Q: What does HSE give for a near-interface Si vacancy in HfO₂/Si(001) (interface 1 (HfO₂ on the upper Si(001) face), 3.1 Å into the Si) (remark: one site in one model; includes a wider rearrangement of the stack; this method missed its lab check)?
A: The transition level above valence band of Si (0/-2) is 1.08 eV.

Q: What does HISS give for P_Si near the Si₂N₂O/Si(001) interface (3.5 Å deep in Si, measured from interface 1) (remark: one site in one model; one charge is only metastable; includes a wider rearrangement of the stack; an unsure charge correction; the same calculation in HSE06 missed its lab check)?
A: The transition level above valence band of Si (+1/0) is 2.04 eV.